Formula & Symmetry & Theory & Result \\
\hline
RbCu2H3 & Cmcm & r2SCAN shifted to the HSE06 gap & refractive index at 589 nm (along a) 2.25; refractive index at 589 nm (along b) 1.96; refractive index at 589 nm (along c) 2.59 \\
Cs4CuAgP2 & C2/m & r2SCAN+rVV10 shifted to the HSE06 gap & refractive index at 589 nm (along b) 2.58; refractive index at 589 nm (at 28° from a) 3.32; refractive index at 589 nm (at 27° from c) 3.54 \\
Ag3TiF7 & R3m & r2SCAN shifted to the HSE06 gap & refractive index at 589 nm (across c) 1.87; refractive index at 589 nm (along c) 1.82 \\
TeBr2 & P1 & r2SCAN+rVV10 shifted to the HSE06 gap & refractive index at 589 nm (at 17° from c) 3.21; refractive index at 589 nm (at 14° from b) 3.41; refractive index at 589 nm (at 32° from a) 5.55 \\
C9H13ClNO2P & P-1 & r2SCAN+rVV10 shifted to the HSE06 gap & refractive index at 589 nm (at 35° from c) 1.57; refractive index at 589 nm (at 29° from a) 1.75; refractive index at 589 nm (at 37° from b) 1.79 \\
CdSn2F6·6H2O & P-1 & r2SCAN+rVV10 shifted to the HSE06 gap & refractive index at 589 nm (at 27° from c) 1.59; refractive index at 589 nm (at 48° from b) 1.60; refractive index at 589 nm (at 44° from a) 1.61 \\
Sr2GeO4 & Pnma & r2SCAN shifted to the HSE06 gap & refractive index at 589 nm (along a) 1.83; refractive index at 589 nm (along b) 1.79; refractive index at 589 nm (along c) 1.78 \\
Bi3AsSe3 & P21/m & r2SCAN+rVV10 shifted to the HSE06 gap & refractive index at 589 nm (at 17° from a) 4.07; refractive index at 589 nm (along b) 3.79; refractive index at 589 nm (at 13° from c) 4.17 \\
Na3CuCl6 & R-3m & r2SCAN+rVV10 shifted to the HSE06 gap & refractive index at 589 nm (across c) 1.72; refractive index at 589 nm (along c) 1.90 \\
C6H10N3O6PZn & P-1 & r2SCAN+rVV10 shifted to the HSE06 gap & refractive index at 589 nm (at 40° from b) 1.58; refractive index at 589 nm (at 49° from c) 1.68; refractive index at 589 nm (at 34° from a) 1.72 \\
CaMg6VO8 & P4/mmm & r2SCAN+U shifted to the HSE06 gap & refractive index at 589 nm (across c) 1.86; refractive index at 589 nm (along c) 1.80 \\
BiSbS3 & Pnma & r2SCAN shifted to the HSE06 gap with spin–orbit coupling & refractive index at 589 nm (along a) 4.34; refractive index at 589 nm (along b) 4.34; refractive index at 589 nm (along c) 3.80 \\
La12Mn3Al4Se28 & P1 & r2SCAN+rVV10 shifted to the HSE06 gap & refractive index at 589 nm (at 33° from a) 2.86; refractive index at 589 nm (at 57° from a) 2.91; refractive index at 589 nm (at 21° from c) 2.95 \\
LuAgTe2 & P-3m1 & r2SCAN shifted to the HSE06 gap with spin–orbit coupling & refractive index at 589 nm (across c) 4.23; refractive index at 589 nm (along c) 3.90 \\
Na3MnCr2O6 & C2/m & r2SCAN+U shifted to the HSE06 gap & refractive index at 589 nm (at 5° from c) 1.87; refractive index at 589 nm (at 19° from a) 2.06; refractive index at 589 nm (at 11° from b) 2.13 \\
Ca2TeO5 & C2/c & r2SCAN shifted to the HSE06 gap & refractive index at 589 nm (at 17° from c) 1.87; refractive index at 589 nm (at 16° from a) 1.90; refractive index at 589 nm (along b) 1.90 \\
LiTl2Pu3O12 & R-3m & r2SCAN shifted to the HSE06 gap & refractive index at 589 nm (across c) 2.61; refractive index at 589 nm (along c) 2.26 \\
LaIrH6 & R-3m & r2SCAN shifted to the HSE06 gap & refractive index at 589 nm (across c) 2.55; refractive index at 589 nm (along c) 2.87 \\
C3H12N12O3 & P-1 & r2SCAN+rVV10 shifted to the HSE06 gap & refractive index at 589 nm (at 19° from a) 1.58; refractive index at 589 nm (at 41° from b) 1.78; refractive index at 589 nm (at 12° from c) 1.86 \\
Fr2VCl6 & I4/mmm & r2SCAN+U+rVV10 shifted to the HSE06 gap & refractive index at 589 nm (across c) 1.97; refractive index at 589 nm (along c) 1.93 \\
Cs3InO3 & C2/m & r2SCAN+rVV10 shifted to the HSE06 gap & refractive index at 589 nm (at 38° from c) 1.85; refractive index at 589 nm (along b) 1.89; refractive index at 589 nm (at 51° from a) 1.91 \\
Cs3HgCd2F9 & P-3m1 & r2SCAN shifted to the HSE06 gap & refractive index at 589 nm (across c) 1.62; refractive index at 589 nm (along c) 1.61 \\
K2SrCeO4 & P2/m & r2SCAN shifted to the HSE06 gap & refractive index at 589 nm (at 40° from c) 1.78; refractive index at 589 nm (along b) 1.87; refractive index at 589 nm (at 21° from a) 1.94 \\
Y6CdSi2S14 & P3 & r2SCAN shifted to the HSE06 gap & refractive index at 589 nm (across c) 2.66; refractive index at 589 nm (along c) 2.67 \\